Calculated properties

Calculations on a Ga atom (bonded to 4 O; 3.84 Å from the defect) at interstitial H (charge -1; as H on metal; nearest metals Zn at 1.7 Å, In at 1.9 Å, Zn at 2.7 Å, In at 2.9 Å and Ga at 3.3 Å) in non-crystalline InGaZnO4 with LAK on r2SCAN geometries (remark: such values missed their lab check; a learned potential made the glass; usually not the lowest form at this charge; includes a lasting rearrangement of the glass) yield a quadrupole coupling C_Q of ⁷¹Ga of 12.5 MHz.
Calculations on a Ga atom (bonded to 5 O; 3.88 Å from the defect) at an O vacancy holding two H (charge +2; as one H on metal and a hydroxyl; the missing O was bonded to 1 In, 1 Ga and 2 Zn; nearest metals In at 1.8 Å, Zn at 2.0 Å, Zn at 2.2 Å, Ga at 2.4 Å and Zn at 3.6 Å) in a-In–Ga–Zn–O with cation ratio In:Ga:Zn = 2:1:1 with r2SCAN (remark: such values missed their lab check; a learned potential made the glass) yield a quadrupole coupling C_Q of ⁷¹Ga of 15.0 MHz and a field-gradient asymmetry η of 0.48.
Calculations on a Ga atom (bonded to 4 O; 2.39 Å from the defect) at interstitial H (charge -1; as a hydroxyl; nearest metals Zn at 2.3 Å, Ga at 2.4 Å, Ga at 2.4 Å, In at 2.8 Å and In at 2.9 Å) in a-In–Ga–Zn–O with cation ratio In:Ga:Zn = 2:2:1 with HSE06 on r2SCAN geometries (remark: such values missed their lab check; a learned potential made the glass; it may ionize in a larger cell; metals trap two of the electrons, and in HSE06 such forms are almost never as stable as charge +1) yield a quadrupole coupling C_Q of ⁷¹Ga of -17.2 MHz.
Calculations on a Ga atom (bonded to 4 O; 3.03 Å from the defect) at an O vacancy holding one H (charge +1; as H on metal; the missing O was bonded to 1 In, 1 Ga and 2 Zn; nearest metals Zn at 1.9 Å, Zn at 2.0 Å, Ga at 2.9 Å, Ga at 3.0 Å and In at 3.7 Å) in a-In–Ga–Zn–O with cation ratio In:Ga:Zn = 4:2:3 with r2SCAN (remark: such values missed their lab check; a learned potential made the glass; includes a lasting rearrangement of the glass) yield a quadrupole coupling C_Q of ⁷¹Ga of 16.5 MHz and a field-gradient asymmetry η of 0.86.
Calculations on a Ga atom (bonded to 6 O; 3.77 Å from the defect) at interstitial H (charge -1; as a hydroxyl; nearest metals Ga at 2.3 Å, In at 2.6 Å, Ga at 2.7 Å, In at 3.0 Å and Ga at 3.5 Å) in amorphous indium gallium oxide with an atomic In:Ga ratio of 2:1 with HSE06 on r2SCAN geometries (remark: such values missed their lab check; a learned potential made the glass; it may ionize in a larger cell; metals trap two of the electrons, and in HSE06 such forms are almost never as stable as charge +1; includes a lasting rearrangement of the glass) yield a quadrupole coupling C_Q of ⁷¹Ga of 9.7 MHz.
Calculations on a Ga atom (with a share of the trapped electrons; neighbours O at 1.84, 1.96 and 2.08 Å; nearest metal Zn at 2.41 Å; 2.56 Å from the defect) at interstitial H (charge -1; as a hydroxyl; nearest metals Zn at 2.2 Å, Zn at 2.4 Å, Zn at 2.4 Å, Ga at 2.6 Å and In at 2.9 Å) in a-In–Ga–Zn–O with cation ratio In:Ga:Zn = 1:1:4 with r2SCAN (remark: such values missed their lab check; a learned potential made the glass; it may ionize in a larger cell; metals trap two of the electrons, and in HSE06 such forms are almost never as stable as charge +1) yield a quadrupole coupling C_Q of ⁷¹Ga of -35.9 MHz and a field-gradient asymmetry η of 0.56.
With HSE06 on r2SCAN geometries, we obtain for a Ga atom (bonded to 5 O; 3.92 Å from the defect) at an O vacancy (charge 0; the missing O was bonded to 2 In and 1 Zn; nearest metals In at 1.7 Å, Zn at 1.8 Å, In at 1.9 Å, In at 3.3 Å and Zn at 3.3 Å) in a-In–Ga–Zn–O with cation ratio In:Ga:Zn = 3:1:1 (remark: such values missed their lab check; a learned potential made the glass; it may ionize in a larger cell; includes a lasting rearrangement of the glass) a quadrupole coupling C_Q of ⁷¹Ga of 15.9 MHz.
With HSE06 on r2SCAN geometries, we obtain for a Ga atom (bonded to 4 O; 3.14 Å from the defect) at interstitial H (charge -1; as H on metal; nearest metals In at 1.8 Å, In at 1.9 Å, Ga at 3.1 Å, In at 3.2 Å and In at 3.4 Å) in amorphous indium gallium oxide with an atomic In:Ga ratio of 3:1 (remark: such values missed their lab check; a learned potential made the glass; usually not the lowest form at this charge; includes a lasting rearrangement of the glass) a quadrupole coupling C_Q of ⁷¹Ga of -11.5 MHz.